DFT results

Q: What does RPBE//r²SCAN+rVV10 give for the reaction O-H* + TaCl5 → O-TaCl4* + HCl (first ligand exchange) on hydroxylated monoclinic ZrO2(001), with 7.5 bridging OH per nm² (1.07 nm² cell) (remark: r2SCAN+rVV10 missed its lab check on barriers; a higher saddle may lie on the way; a lower path may exist; the saddle may be that of another motion)?
A: The activation energy (from an intermediate) is 1.09 eV, the ETS relative to the separated reactants is 0.53 eV and the activation energy of the back reaction from an intermediate is 1.01 eV.

Task: estimate the ωB97X-D3(BJ) result for the gas-phase ligand exchange MoCp2Cl2 + AlH3 → MoHCpCl2 + AlH2Cp.
Answer: entropy of the transition state of step 2 in the 2-step triplet path relative to the isolated reactants at 298 K and 1 bar -144.6 J/(mol K) and zero-point contribution to the transition-state enthalpy relative to the separated reactants, triplet path, step 2 of 2 6.8 kJ/mol